Formula; Symmetry; System; Method; Remark; Result
Rh; Fm-3m, #225; under isotropic tensile stress; r2SCAN meta-GGA; run without spin, though a magnetic state lies lower at the highest stress; "lowest phonon frequency (over a small supercell's wavevectors without the translations, negative if imaginary, at 6% mean linear strain) 2.30 THz; lowest phonon frequency (over a small supercell's wavevectors without the translations, negative if imaginary, at 8% mean linear strain) 1.07 THz"
RuAl; Pm-3m, #221; [110] tensile deformation with full transverse and shear relaxation; r2SCAN meta-GGA; "run without spin, though a magnetic state lies lower at the highest stress; past the first instability in r2SCAN"; "lowest phonon frequency (over a small supercell's wavevectors without the translations, negative if imaginary, at 17.5% tensile strain) -1.48 THz; lowest phonon frequency (over a small supercell's wavevectors without the translations, negative if imaginary, at 20% tensile strain) -2.68 THz; lowest phonon frequency (over a small supercell's wavevectors without the translations, negative if imaginary, at 22.5% tensile strain) -3.45 THz"
Cu; Fm-3m, #225; uniaxial tension along [100] superimposed on a constant hydrostatic tensile stress of 2 GPa, other stress components relaxed, stress and strain relative to the hydrostatic state; r2SCAN meta-GGA; past the first instability in r2SCAN; "lowest phonon frequency (over a small supercell's wavevectors without the translations, negative if imaginary, at 12.5% tensile strain) 1.69 THz; lowest phonon frequency (over a small supercell's wavevectors without the translations, negative if imaginary, at 15% tensile strain) 1.21 THz; lowest phonon frequency (over a small supercell's wavevectors without the translations, negative if imaginary, at 22.5% tensile strain) -1.46 THz; lowest phonon frequency (over a small supercell's wavevectors without the translations, negative if imaginary, at 30% tensile strain) -2.15 THz"